First-principles data

[r2SCAN+U+rVV10 shifted to the HSE06 gap] NiC4O4·4H2O in C2/c: refractive index at long wavelengths = 1.75, electronic permittivity = 3.05, refractive index at 589 nm = 1.80, birefringence at long wavelengths = 0.366, birefringence at 589 nm = 0.431, Abbe number = 16